Simulation summary

With r²SCAN, we obtain for a neutral Au antisite on the S site (Au$_\text{S}$) in cubic AuMn$_{2}$S$_{4}$ (Fd$\bar{3}$m) (28-atom host supercell) a DOS within ~0.4 eV of E$_{F}$ of 0.342 states/eV per atom, a spin polarization near the Fermi level of 94.64 %, a M$_{tot}$ per cell of 29 μB and a largest local spin magnetic moment μ$_{spin}$ of 3.801 μB.
With r²SCAN, we obtain for a vanadium atom occupying a Mo lattice site in rhombohedral Mn$_{3}$CrMo$_{2}$ (R$\bar{3}$m) (1 in every 8 substituted) (remark: doubtful) a DOS within ~0.4 eV of E$_{F}$ of 0.898 states/eV per atom, a spin polarization near the Fermi level of -0.92 %, a M$_{tot}$ per cell of 21.05 μB and a largest local spin magnetic moment μ$_{spin}$ of 2.447 μB.
Calculations on a Pd atom occupying a Fe lattice site (Pd$_\text{Fe}$) in L10 FeNi (with 6.25% palladium) with r²SCAN yield a DOS within ~0.4 eV of E$_{F}$ of 0.587 states/eV per atom, a spin polarization near the Fermi level of -59.48 %, a M$_{tot}$ per cell of 54.68 μB and a largest local spin magnetic moment μ$_{spin}$ of 3.118 μB.
With TM, we obtain for a neutral Mo vacancy in Zr2MoGe6 (C222) (36-atom cell) a DOS within ~0.4 eV of E$_{F}$ of 0.372 states/eV per atom.
With GGA-PBEsol, we obtain for a neutral Fe monovacancy (V$_\text{Fe}$) (site 1 of 3) in tetragonal IrFe$_{7}$ (I4/mmm) (32-atom host supercell) a DOS within ~0.4 eV of E$_{F}$ of 0.972 states/eV per atom, a spin polarization near the Fermi level of 13.12 %, a M$_{tot}$ per cell of 66.55 μB and a largest local spin magnetic moment μ$_{spin}$ of 2.499 μB.
Calculations on neutral interstitial O (O$_\text{i}$) in orthorhombic Rh$_{3}$Ta$_{2}$ (Fdd2) (30-atom host supercell) with SOGGA yield a DOS within ~0.4 eV of E$_{F}$ of 0.630 states/eV per atom.
With HSE06, we obtain for trigonal ordered Zr$_{0.25}$Ti$_{0.75}$Pd$_{3}$ (P$\bar{3}$m1) a DOS within ~0.4 eV of E$_{F}$ of 0.256 states/eV per atom and an energy relative to the composition-weighted average of TiPd$_{3}$ and ZrPd$_{3}$ in their P63/mmc forms of 8.199 meV/atom.
Calculations on a neutral Mn antisite on the Al site (Mn$_\text{Al}$) (next to 9 Al and 2 Co) in orthorhombic Al$_{12}$CoMn (Amm2) (42-atom host supercell) with GGA-PBEsol yield a DOS within ~0.4 eV of E$_{F}$ of 0.356 states/eV per atom, a spin polarization near the Fermi level of -8.84 %, a M$_{tot}$ per cell of 3.04 μB and a largest local spin magnetic moment μ$_{spin}$ of 2.958 μB.